DFT results

compound  space group  case  method  remark  substitution energy E_sub [eV]
Sn2NiY6  P-62m  Sn-site Pb, site fraction 1/6  PET-MAD-S 1.6 (machine-learned potential)  -  0.29
Sn2AgLa5  I4/mmm  Ag-site Zn, site fraction 1/4  OFR2  doubtful: it includes the strain energy of another functional's geometry  -0.12
RuO2  Pa-3  Ru-site Pt, site fraction 1/8  LDA  doubtful: it includes the strain energy of another functional's geometry  1.58
Ni4Nb5P4  P-1  Ni-site Co, site fraction 1/8  HSE  -  0.93